compound & space group & system & theory & lowest optical phonon at the zone centre (negative if imaginary) [cm⁻¹] \\
\hline
ordered Mg$_{0.25}$Zn$_{0.75}$S$_{0.25}$Se$_{0.75}$ & No. 8 & - & PBEsol & 53.42 \\
LaIrCo$_{2}$ & No. 166 & on the lattice of LaFeCo2 & SevenNet-0 (machine-learned potential) & 51.84 \\
AgCu$_{8}$ & No. 139 & +0.8% biaxial strain in the (001) plane & r2SCAN & 63.07 \\
CePdBi & No. 194 & - & PET-OMat-S (machine-learned potential) & -41.96 \\